Calculated properties

Calculations on Sr4O3 in P-43m with PBEsol (remark: doubtful: two programs disagree under PBEsol) yield a formation energy of -2.2 eV/atom.
With r2SCAN, we obtain for HfCuGe2 in P4/nmm a formation energy of -0.4 eV/atom.
With PBEsol, we obtain for Zr4NbPd3 in P4/mmm a formation energy of -0.5 eV/atom.
With r2SCAN, we obtain for Mg2HfO4 in C2/m a formation energy of -3.3 eV/atom.
With r²SCAN+D3(BJ)-ATM, we obtain for K2AlF6 in P-3m1 a formation energy of -3.1 eV/atom.
Calculations on ordered AlAs0.5Sb0.5 in I-42d with GAM yield a formation energy of 0.3 eV/atom.
Calculations on La3Al3Ga in Imm2 with r2SCAN yield a formation energy of -0.5 eV/atom.
With mBEEF, we obtain for TiFeAs in P-62m (remark: doubtful: the cell isn't fully relaxed) a formation energy of -0.7 eV/atom.
Calculations on LaCu2GaSn in P4/nmm with r2SCAN yield a formation energy of -0.5 eV/atom.
Calculations on a nanosheet of CrPd2O6 in C2/m (1 layer) with r²SCAN+rVV10 yield a formation energy of -0.9 eV/atom.
With HSE06, we obtain for Sr4SnP in P4/mmm (remark: doubtful: it includes the strain energy of another functional's geometry) a formation energy of -0.8 eV/atom.
With PBEsol, we obtain for Nb2Ti3C5 in C2/m a formation energy of -0.8 eV/atom.
Calculations on PbO2 in Pnnm with PBEsol yield a formation energy of -0.9 eV/atom. As measured, PbO2 (plattnerite, P42/mnm) has a formation enthalpy of -277.4 kJ/mol (298.15 K).
Calculations on La2Y2LuP5 in C2/m with HSE06 (remark: doubtful: it includes the strain energy of another functional's geometry) yield a formation energy of -1.8 eV/atom.
Calculations on Zr2Pt2AlBi in I-42d with PET-MAD-S 1.6 (machine-learned potential) yield a formation energy of -1.0 eV/atom.
With r2SCAN, we obtain for Co4Se5S3 in R3 a formation energy of -0.3 eV/atom.
With PET-MAD-S 1.6 (machine-learned potential), we obtain for CaAl2Te4 in I422 a formation energy of -0.9 eV/atom.
Calculations on CaTl2I4 in C2/m with optB88-vdW (remark: doubtful: it includes the strain energy of another functional's geometry) yield a formation energy of -1.5 eV/atom.
Calculations on WAg in Cmme with r²SCAN+SOC yield a formation energy of 0.4 eV/atom.
With rVV10, we obtain for a nanosheet of hafnium diselenide in R-3m (1 layer) a formation energy of -1.2 eV/atom.
Calculations on Ta3Ir5 in Pbam with HSE06 (remark: doubtful: it includes the strain energy of another functional's geometry) yield a formation energy of -0.8 eV/atom.
With rVV10, we obtain for TiMo2S6 in Cm a formation energy of -1.0 eV/atom.
Calculations on SmB2C2 in P4/mbm with PET-OMat-S (machine-learned potential) yield a formation energy of -0.5 eV/atom.
Calculations on Pb2HgS3 in C2/m with r2SCAN yield a formation energy of -0.5 eV/atom.
With r2SCAN, we obtain for orthorhombic thulium manganite (remark: doubtful: it includes the strain energy of another functional's geometry) a formation energy of -3.0 eV/atom.
Calculations on BaSr4Zn in P4/mmm with r²SCAN-L (remark: doubtful: it includes the strain energy of another functional's geometry) yield a formation energy of 0.0 eV/atom.
With r²SCAN+D3(BJ), we obtain for aluminum diboride in P6/mmm (remark: doubtful: it includes the strain energy of another functional's geometry) a formation energy of -0.1 eV/atom. In experiments on it, the formation enthalpy is -16 kcal/mol (298 K).
With LDA, we obtain for KScSe2 in R-3m (remark: doubtful: it includes the strain energy of another functional's geometry) a formation energy of -1.7 eV/atom.
Calculations on Ag2Cu in P4/nmm with rMS-RPBEl (remark: doubtful: it includes the strain energy of another functional's geometry) yield a formation energy of 0.0 eV/atom.
With MACE-MPA-0 (machine-learned potential), we obtain for Au4InSi in P-1 a formation energy of -0.1 eV/atom.
Calculations on Au8AgIn2 in Immm with PBEsol yield a formation energy of -0.1 eV/atom.
Calculations on Ta4SnC2P in P-6m2 with WC (remark: doubtful: it includes the strain energy of another functional's geometry) yield a formation energy of -0.7 eV/atom.